{"formula": "(0001)-oriented B4Rh6Sr surface", "sg": "P6/mmm, hexagonal", "xc": "DFT-r2SCAN", "molecular CH4 adsorption energy (DFT, r2SCAN) [eV]": -0.47}
{"formula": "Cu24Mo3PdSe32Ti4", "sg": "I-42m, tetragonal", "xc": "DFT-r2SCAN", "ΔHf [eV per atom]": -0.5}
{"formula": "BaIn2Sb4", "sg": "Pnma, orthorhombic", "xc": "DFT-HSE06", "calculated direct band gap [eV]": 0.65, "calculated fundamental gap including spin–orbit effects [eV]": 0.49, "expt.": "band gap 0.1 eV (approximate)"}
{"formula": "(111)-oriented Cu3S4Sb surface", "sg": "P-43m, cubic", "xc": "the study of adsorption in BEEF-vdW (on RPBE's structures)", "standard deviation of the hydrogen adsorption energy over the BEEF-vdW ensemble [eV]": 0.12}
{"formula": "Cd3S2Se", "sg": "Cmc2_1, orthorhombic", "xc": "DFT-r2SCAN", "D_calc [g/cm³]": 5.02, "E_hull (compound itself excluded from the hull) [meV atom⁻¹]": 2, "E_coh [eV per atom]": 2.73}
{"formula": "BeNaSb", "sg": "P6_3/mmc, hexagonal", "xc": "DFT-r2SCAN", "remark": "another defect is cheaper", "formation energy of the most stable exchange antisite pair [eV]": 2.70}
{"formula": "B20 cobalt monosilicide", "case": "dilute limit of Pb doping", "xc": "DFT-r2SCAN", "enthalpy of solution of Pb substituting for Si [eV]": 3.70, "heat of solution of lead on the silicon sublattice at the solubility limit [eV]": 3.70, "volume change per Pb atom substituting for Si [Å³]": 13.3}
{"formula": "SrTa2O6", "sg": "Pnma", "case": "(201) surface", "xc": "r²SCAN+rVV10", "VBM depth below vacuum [eV]": 6.0}
{"formula": "B3O6Sb", "sg": "C2, monoclinic", "xc": "DFT-r2SCAN", "cell volume per atom [A^3/atom]": 11}
{"formula": "(001)-oriented Bi3SbSe6 surface", "sg": "P2_1/m, monoclinic", "xc": "r²SCAN+D4", "E_surf [J/m²]": 0.3}
{"formula": "B2LaNi2", "sg": "I4/mmm, tetragonal", "xc": "DFT-r2SCAN", "calculated E_gap [eV]": 0.0}
{"formula": "Ir3NiNp2", "sg": "R-3m, rhombohedral", "xc": "DFT-r2SCAN", "maximum local moment m_max [μ_B]": 3.55, "magnetic polarization J [T]": 0.82, "spin polarization ratio at the Fermi energy (absolute value) [%]": 33, "energy gain of the FM state over the most stable alternative spin configuration [meV per magnetic atom]": 27}